Crystal & System & Theory & Remark & Mean bond distance of the stretching bonds [angstrom] \\
\hline
a-SiO2 (4.1 OH/nm²) & band of the Hf-O stretch of OH bonded to Hf (the lower in wavenumber of 2 such; one mode per cell) at the reacting site before the step O-H* + O-Hf(OH)3* → (O)2Hf(OH)2* + H2O (earlier: HfCl4 binds at O-H and loses Cl as HCl, then H2O replaces the grafted group's Cl with OH, releasing HCl (three times)), 1.5 nm² cell & rev-vdW-DF2 & one small patch, and a learned potential made the glass & 2.014 \\
hydroxyl-covered monoclinic HfO2(001) with 7.6 bridged OH groups per nm² & band of the O-H stretch of hydrogen-bonded OH bonded to two Hf (4 modes per cell), 1.1 nm² cell & rev-vdW-DF2 & - & 0.995 \\